Calculations on Mg2CdS2Se (Cmc21) with r2SCAN meta-GGA yield a hole mass (harmonic mean over directions) of 0.694 m_e. With SG4, we obtain for Cu2HPS4 (P1) a bulk modulus of 50 GPa. With mBEEF, we obtain for a (11-20)-oriented surface of potassium iridium sulfide (KIrS2) (R-3m) (7.4-Å-thick slab) (remark: doubtful: it includes the strain energy of another functional's geometry) a surface energy of 0.80 J/m2. With DFT (PBEsol), we obtain for RbLi2InCl6 (R-3) a computed smallest direct gap of 4.016 eV. With HSE06 hybrid DFT, we obtain for a (11-20)-oriented surface of Pt-Cu-Zn compound Pt2CuZn (R-3m) (4.1-Å-thick slab) a density of states within about 0.2 eV of the Fermi level of 0.493 states/eV per atom. Calculations on a (110)-oriented surface of Ba-Pt-In compound BaPtIn2 (Cmcm) (8.4-Å-thick slab) with DFT (PBEsol) yield a density of states within about 0.2 eV of the Fermi level of 0.565 states/eV per atom. With DFT (PBEsol), we obtain for a Cl-on-Se substitution (next to 2 Pt and 1 Ta) in a sheet of TaPtS2Se2 (6.25% Cl substitution) a density of states within about 0.4 eV of the Fermi level of 0.354 states/eV per atom. Calculations on a (101)-oriented surface of calcium cobalt arsenide (CaCo2As2) (I4/mmm) (3.7-Å-thick slab) with DFT (PBEsol) yield a mean distance to the nearest neighbour of 2.338 Å, a distance between the film's outermost nuclei of 3.178 Å and a shortest distance between two atoms of 2.185 Å. With SOGGA, we obtain for a (10-10) film of Sr-Zn-Ga compound Sr2Zn6Ga3 (slab thickness of about 13 Å, indexed in the ordered cell, Ga atoms nearest the surface replaced with Al) a density of states within about 0.2 eV of the Fermi level of 0.430 states/eV per atom. Calculations on Ge substituting for C (site 2 of 3) in NbSi4C5 (I-4m2) (1 in 25) with vdW-DF2 (remark: doubtful: it includes the strain energy of another functional's geometry) yield a substitution energy of 3.97 eV. Calculations on a (001)-oriented surface of magnesium boride (MgB4) (Pnma) (11.1-Å-thick slab) with TPSS (remark: doubtful: it includes the strain energy of another functional's geometry) yield a surface energy of 2.28 J/m2. With r2SCAN meta-GGA, we obtain for a (100)-oriented surface of Fe-Ir compound Fe5Ir (Cmmm) (6.1-Å-thick slab) a density of states within about 0.2 eV of the Fermi level of 0.704 states/eV per atom, a spin polarisation near the Fermi level of -58.72 % and a largest spin moment on one atom of 2.984 μB. With r2SCAN meta-GGA, we obtain for a (010)-oriented surface of Zr-Pd-Sn compound ZrPdSn (Pnma) (9.0-Å-thick slab) (remark: doubtful: it includes the strain energy of another functional's geometry) a surface energy of 1.48 J/m2. With r²SCAN+rVV10, we obtain for a sheet of manganese platinum selenide (MnPtSe4) (C2/m) (2L) (remark: not the ground state) a cleavage energy of 0.39 J/m2. Calculations on a Co-on-Zn substitution (site 2 of 2) in 4H-ZnS (P63mc) (on 1 of 16 sublattice sites) with r2SCAN meta-GGA yield a substitution energy of 1.06 eV. With r2SCAN meta-GGA, we obtain for a Zn-on-Li substitution in potassium lithium antimonide (K2LiSb) (Cmcm) (on 1 of 8 sublattice sites) (remark: doubtful) a substitution energy of 1.21 eV. Calculations on the (11-20) surface of WMoCr (P3m1) (4.3 Å film) with HSEsol+SOC (remark: doubtful: it includes the strain energy of another functional's geometry) yield a surface energy of 3.59 J/m2. With BEEF-vdW, we obtain for the Pd-Au compound PdAu2 (R-3m) (remark: doubtful: it includes the strain energy of another functional's geometry) a formation energy of -0.03 eV/atom. Calculations on the (110) surface of InBN2 (I-42d) (9.5 Å film) with LAK yield an ionization energy of 5.15 eV. With r2SCAN meta-GGA, we obtain for a neutral Li vacancy defect in lithium oxide (LiO) (P42/mnm) (periodic cell with 32 atoms) a mean outward shift of the defect site's first shell of neighbours of 0.047 Å and a largest shift of a host atom of 0.306 Å. Calculations on a sheet of indium tin telluride (InSnTe) with TPSS yield an ionization energy of 4.76 eV. Calculations on Cs6GaBAs4 (C2) with r2SCAN meta-GGA yield a bulk modulus of 13 GPa. With r2SCAN meta-GGA, we obtain for barium strontium platinum germanide (BaSrPtGe) (R3m) a volume of 36.5 Å³/atom. With r2SCAN meta-GGA, we obtain for tantalum molybdenum selenide (TaMo3Se8) (Pm) (remark: doubtful: it includes the strain energy of another functional's geometry) a formation energy of -0.78 eV/atom. Calculations on a neutral Co vacancy in a sheet of CoTeMoO6 (36-atom cell) with HISS (remark: not the ground state; doubtful) yield an electron affinity of 6.96 eV. Calculations on WSTe (F-43m) with r2SCAN meta-GGA yield a volume of 22.7 Å³/atom. Calculations on the (010) surface of InAl3AsSb3 (Cm) (6.5 Å film) with HSE06 hybrid DFT yield a mean distance to the nearest neighbour of 2.583 Å, a distance between the film's outermost nuclei of 5.146 Å and a shortest distance between two atoms of 2.432 Å. Calculations on hafnium palladium germanide (HfPdGe) (Pnma) with optB88-vdW (remark: doubtful: it includes the strain energy of another functional's geometry) yield a formation energy of -0.79 eV/atom. With DFT (PBEsol), we obtain for CoPd2Sb8 (P-1) a density of states within about 0.4 eV of the Fermi level of 0.433 states/eV per atom. Calculations on the La-Ir-Zn compound La5Ir2Zn5 (C2/m) with HSE06 hybrid DFT (remark: doubtful: it includes the strain energy of another functional's geometry) yield a formation energy of -0.48 eV/atom. With r²SCAN+SOC, we obtain for a neutral C interstitial defect in scandium telluride (Sc8Te) (P-62m) (periodic cell with 27 atoms) a density of states within about 0.4 eV of the Fermi level of 0.986 states/eV per atom. With HSE06 hybrid DFT, we obtain for a (001)-oriented surface of vanadium nickel silicide (V2NiSi2) (C2/m) (15.2-Å-thick slab) a density of states within about 0.2 eV of the Fermi level of 0.393 states/eV per atom.